DFT results

the gas-phase reaction Ta(NEtMe)5 + H2O → Ta(NEtMe)4(OH) + HNEtMe by ωB97M(2)//PBE0-D3(BJ) (remark: not checked against measurements; the reactants first form a complex; the barrier from the reactants' complex may be much higher) -> enthalpy of activation at 298 K (one step, relative to separated reactants) -7.2 kJ/mol
lanthanum–aluminum co-doped tetragonal Hf0.5Zr0.5O2 (P42/nmc), on 6.25% and 6.25% of cation sites respectively, with 3.12% of O sites vacant as compensation, zero pressure, one Hf14Zr14La2Al2O62 SQS by GGA-PBEsol (remark: not checked against measurements; the tetragonal cell is distorted, and is tetragonal only on average) -> average high-frequency dielectric constant ε∞ 5.18
the gas-phase dissociation GeFI3⁺ → GeFI2 + I⁺ by ωB97M-V//ωB97X-D3(BJ) (remark: not checked against measurements) -> E_diss at 0 K 3.10 eV
the gas-phase reaction HfEtCl3 → HfCl3 + Et by ωB97M(2)//PBE0-D3(BJ) (remark: not checked against measurements) -> enthalpy of bond dissociation at 298 K 307.0 kJ/mol
amorphous In-Ga-Zn oxide (In:Ga:Zn = 1:1:4), Zn atom (bonded to 4 O; 3.61 Å from the defect) at an O vacancy (charge 0; the missing O was bonded to 1 In, 1 Ga and 2 Zn; nearest metals Ga at 1.6 Å, Zn at 1.7 Å, In at 2.4 Å, Zn at 2.6 Å and Zn at 3.3 Å) by r²SCAN (remark: not checked against measurements; a learned potential made the glass; with the core hole its sign may differ) -> Zn 1s BE shift (initial state only) vs. mean Zn BE of the defect-free film -0.26 eV, initial-state Zn 1s core-level binding energy shift relative to the same atom in the defect-free structure -0.15 eV
dried amorphous SiO2, with strained, exposed Si and 1.4 free OH per nm², surface Si atom (bonded to 3 O, and to N of the adsorbate; 1.4 Å below the adsorbate-free surface's top heavy atom) beside reacted SiH2(NEt2)2 (split into C4H12NSi (on O) and C4H10N (on Si)), coverage 0.69 per nm² by HSE06 ΔSCF on r2SCAN+rVV10 geometries (remark: its lab check passed, but had no case like this; one small patch, and a learned potential made the glass; the surface is metastable, as it has a lower form; other products may be lower) -> EB(Si 2p3/2) (adsorbate-free surface E_vac = 0, calibrated to one experimental line) 108.16 eV, Si 2p3/2 BE shift from the substrate signal -0.69 eV
cobalt disilicide (space group #225), hop of a host Si atom into an adjacent Si vacancy, jump vector (0, 0, 0.5) in fractional coordinates, jump length 2.66 Å by GGA-PBEsol (remark: not checked against measurements; may depend on the cell's size) -> migration energy Em 1.69 eV
I atom transfer from adsorbed SiH2I2 to the Si-terminated (112) surface of tetragonal MoSi2, leaving SiH2I* by harmonic transition-state theory on RPBE//rev-vdW-DF2 (remark: the reactant is unbound in this method, so this means little) -> log10 k_fwd (s⁻¹) at 200 °C 10.5, log10 k_fwd (s⁻¹) at 300 °C 10.8, log10 k_fwd (s⁻¹) at 400 °C 11.0